Q: What does HSE06-D3//r2SCAN+rVV10 give for HfCp(NMe2)3 adsorbed on 4H-SiC(0001), with one OH on each top Si atom (coverage 1.02 per nm², intact) (remark: not checked against measurements; an idealized termination)?
A: The adsorption energy (negative if bound) is -0.80 eV.